First-principles data

L10 CoPt (space group P4/mmm, no. 123), magnesium-on-platinum substitution (Mg_Pt), on 1 of 16 sublattice sites / PBEsol+DMFT / largest lasting moment of a d shell in the paramagnet: 1.400 μB / largest instantaneous moment of a d shell: 1.844 μB
Pd4NiCuSn2 (space group Pmmm), Pt substituting for Pd (site 1 of 3), 6.25% Pt / LDA / density of states within about 0.4 eV of the Fermi level: 0.403 states/eV per atom
Y5InTe4 (space group I4/m) / mTASK / density of states within about 0.2 eV of the Fermi level: 0.320 states/eV per atom
SrCaF2 (space group R-3m) / GGA-PBEsol / elastic constant C44: 22.78 GPa / Poisson's ratio (Hill average): 0.297
RbAlSe2 (space group C2/c, no. 15) / PBEsol+D3 / hole mass (harmonic mean over directions): 0.994 m_e
Ti5Ge3 (space group P63/mcm, no. 193), tungsten-on-titanium substitution (W_Ti) (8-fold site), on 1 of 20 sublattice sites / AM05 / density of states within about 0.4 eV of the Fermi level: 0.759 states/eV per atom
YAsSe (space group Pnma, no. 62), (010) slab, film thickness 3.9 Å / WC / ionization potential: 5.1 eV
WNi3 (space group P63/mmc), (0001) surface, 6.3 Å film / r²SCAN / density of states within about 0.2 eV of the Fermi level: 0.638 states/eV per atom
La2NiCuGe2 (space group P-6m2), Zr substituting for La, 1 in 8 / r²SCAN / density of states within about 0.4 eV of the Fermi level: 0.613 states/eV per atom
MgAu4CuAl2 (space group R-3m, no. 166), (10-10) slab, film thickness 5.1 Å / vdW-DF-cx (remark: doubtful: the cells may differ in a second way, such as a distortion that only some of them made, so their differences needn't come from the stated change) / work function: 4.3 eV
Ag3VF8 (space group C222, no. 21), neutral silver vacancy (Vac_Ag) (2-fold site), 36-site supercell, all Δμ = 0 relative to the elemental phases / LDA (remark: doubtful: it includes the strain energy of another functional's geometry) / formation energy: 0.5 eV
Cs4RbCuSb2 (space group R-3m, no. 166) / GGA-PBEsol / hole mass (harmonic mean over directions): 0.848 m_e / shear modulus (Hill average): 4.22 GPa / Young's modulus (Hill average): 11.52 GPa / elastic constant C11: 25.34 GPa / elastic constant C12: 12.23 GPa
FeCo3Pt4Ni6 (space group Pm, no. 6) / HSE / magnetic moment: 1.1 μB/atom
RuRh3 (space group Pm-3m) / r2SCAN+SOC / density of states within about 0.2 eV of the Fermi level: 1.144 states/eV per atom / mean Fermi velocity: 5.106 10⁵ m/s
TaMoSe4 (space group Pmma, no. 51) / r2SCAN+rVV10+SOC / density of states within about 0.4 eV of the Fermi level: 0.494 states/eV per atom
CaHSBr (space group P63mc, no. 186), (11-20) slab, film thickness 4.3 Å / r²SCAN / surface energy: 0.3 J/m2
LiNbO3-type ZnTiO3 (space group R3c, no. 161), rhodium-on-zinc substitution (Rh_Zn), on 1 of 8 sublattice sites / MACE-MPA-0 (machine-learned potential) / substitution energy: 2.3 eV
NiAl3 (space group Pmmm, no. 47) / optB88-vdW / density of states within about 0.4 eV of the Fermi level: 0.379 states/eV per atom
Ti5Ru4Pd (space group P4/mmm, no. 123), (101) slab, film thickness 9.0 Å / EV93 / density of states within about 0.2 eV of the Fermi level: 0.838 states/eV per atom
ordered GeS0.375Se0.375Te0.25 (space group Cm, no. 8), 2D sheet, 1L nanosheet / rVV10 (remark: doubtful) / ionization potential: 4.7 eV
Ba2Rh (space group P-3m1, no. 164), neutral hydrogen interstitial defect (H_i), 36-atom host supercell, Rh-rich regime / LDA (remark: doubtful: it includes the strain energy of another functional's geometry) / formation energy: -1.1 eV
TiTaPt2Al4 (space group Pmm2, no. 25), neutral tantalum antisite on the aluminum site (Ta_Al) (site 2 of 4), 32-site supercell, all Δμ = 0 relative to the elemental phases / r²SCAN / formation energy: 0.1 eV
Pt9Pd2Au (space group P4/mmm), Zn substituting for Pt (site 3 of 4), 1 in 36 / MACE-MPA-0 (machine-learned potential) / substitution energy: -1.3 eV
CaSn3Se4 (space group Cmmm, no. 65), neutral tin antisite on the selenium site (Sn_Se) (next to 1 Ca and 5 Sn), 32-site supercell, all Δμ = 0 relative to the elemental phases / LDA (remark: doubtful: it includes the strain energy of another functional's geometry) / formation energy: 2.4 eV
Mo2AlC (space group R3m, no. 160), (11-20) slab, film thickness 4.5 Å / r²SCAN / mean distance to the nearest neighbour: 2.187 Å / distance between the film's outermost nuclei: 3.062 Å / shortest distance between two atoms: 1.968 Å
TaPt2SSe5 (space group Cm, no. 8) / r2SCAN+D3(BJ) / density of states within about 0.2 eV of the Fermi level: 0.427 states/eV per atom
MgAl2O4 (space group I41/amd, no. 141), iron-on-magnesium substitution (Fe_Mg), on 1 of 4 sublattice sites / PBEsol+DMFT / largest lasting moment of a d shell in the paramagnet: 3.848 μB / largest instantaneous moment of a d shell: 3.868 μB
Zr3Zn3N (space group Fd-3m), Ta substituting for Zr, 1 in 12 / PET-OMat-S (machine-learned potential) / substitution energy: 0.7 eV
Hf4FePt (space group P4/mcc, no. 124) / GGA-PBEsol / bulk modulus: 147 GPa
La2ScRh4Si3 (space group C222, no. 21), silver-on-rhodium substitution (Ag_Rh) (site 2 of 3), on 1 of 12 sublattice sites / HSE (remark: doubtful: it includes the strain energy of another functional's geometry) / substitution energy: 2.7 eV
CaSn2S5 (space group Pmmn, no. 59), 2D sheet, 1L nanosheet / N12 (remark: doubtful: it includes the strain energy of another functional's geometry) / formation energy: -0.7 eV/atom
Ga6AlN7 (space group R3m), Ge substituting for Ga (site 5 of 6), 16.7% Ge / LAK (remark: doubtful) / calculated widest gap near the Fermi level: 1.666 eV